Calculated properties

Calculations on outward diffusion of B at the W(100) surface (1.2 B atoms/nm², from its most stable site 2.15 to 4.3 Å deep to that up to 2.15 Å deep) with RPBE + harmonic transition-state theory on rescaled rev-vdW-DF2 geometries and vibrations (remark: not checked against measurements; a lower route may have been missed) yield a common logarithm of the first-order rate constant (s⁻¹) at 200 °C of -5.8, a common logarithm of the first-order rate constant (s⁻¹) at 300 °C of -2.5 and a common logarithm of the first-order rate constant (s⁻¹) at 400 °C of -0.1.

Calculations on near-surface H out-diffusion in Ru(101̄0) (the weakest-bound atom of a 14.4 H atoms/nm² adlayer (10 per cell), others kept on the surface, from its most stable site 2.15–4.3 Å deep to its most stable site within 2.15 Å below the surface, tunnelling neglected) with r2SCAN+rVV10 + harmonic transition-state theory on rescaled rev-vdW-DF2 geometries and vibrations (remark: not checked against measurements) yield a common logarithm of the first-order rate constant (s⁻¹) at 200 °C of 3.7, a common logarithm of the first-order rate constant (s⁻¹) at 300 °C of 5.3 and a common logarithm of the first-order rate constant (s⁻¹) at 400 °C of 6.5.